Simulation summary

MoSe₂, sheet | PBE+rVV10L (remark: doubtful: it includes the strain energy of another functional's geometry) | E_form: -0.5 eV per atom
LaNbO₈TaY [P2, no. 3] | r2SCAN | E_form: -3.5 eV per atom
Li3SbTe4 [I-42m] | PW91 (remark: doubtful: it includes the strain energy of another functional's geometry) | E_form: -0.5 eV per atom
C₂Si₅ [R3m, no. 160] | PET-OMAD-S (machine-learned potential) | E_form: 0.6 eV per atom
AlBaPb [P-6m2, no. 187] | rSCAN (remark: doubtful: it includes the strain energy of another functional's geometry) | E_form: -0.5 eV per atom
CrPtSe₄ [P-3m1, no. 164] | rev-vdW-DF2 | E_form: -0.4 eV per atom
AsCl₂KTi [P-6m2, no. 187] | LDA (remark: doubtful: it includes the strain energy of another functional's geometry) | E_form: -1.3 eV per atom
CNbOW [P3m1, no. 156] | PBE | E_form: -0.5 eV per atom
Co₃Fe₄Pt [Cmmm, no. 65] | MACE-MPA-0 (machine-learned potential) | E_form: -0.1 eV per atom
HfO₈SiZr₂ [I-42m, no. 121] | optB88-vdW (remark: doubtful: it includes the strain energy of another functional's geometry) | E_form: -3.6 eV per atom
CuPt₇ [Fm-3m, no. 225] | PBEsol | E_form: -0.1 eV per atom
Bi4SeS5, sheet | r2SCAN+D3(BJ) | E_form: -0.4 eV per atom
O₆PbSn₂Sr [P4mm, no. 99] | SevenNet-0 (machine-learned potential) | E_form: -1.8 eV per atom
BaLu₂Ti [P-6m2, no. 187] | rSCAN (remark: doubtful: it includes the strain energy of another functional's geometry) | E_form: 0.4 eV per atom
Na2TaNbO6 [P4/mmm] | SevenNet-0 (machine-learned potential) | E_form: -2.5 eV per atom
ordered In₀.₅Sc₀.₅N [P3m1, no. 156] | r2SCAN (remark: doubtful: it includes the strain energy of another functional's geometry) | E_form: -1.0 eV per atom
GaIn₂Te₃ [Immm, no. 71] | PBE | E_form: -0.3 eV per atom
TaNbN2 [P321] | PBEsol | E_form: -1.4 eV per atom
Al2B2N3Sb [P3m1] | PBE+D3(BJ) | E_form: -0.5 eV per atom
ordered AgGa₀.₅Al₀.₅Te₂ [I-4, no. 82] | LDA | E_form: -0.3 eV per atom
InGaAlP3 [Imm2] | MS2 (remark: doubtful: it includes the strain energy of another functional's geometry) | E_form: -0.4 eV per atom
HfNbO₈Zr₂ [Pmm2, no. 25] | r2SCAN (remark: doubtful: it includes the strain energy of another functional's geometry) | E_form: -3.4 eV per atom
Pb2TiSnO6 [P4mm] | LDA (remark: doubtful: it includes the strain energy of another functional's geometry) | E_form: -2.1 eV per atom
Al₅As₆In [Cm, no. 8] | PBEsol | E_form: -0.4 eV per atom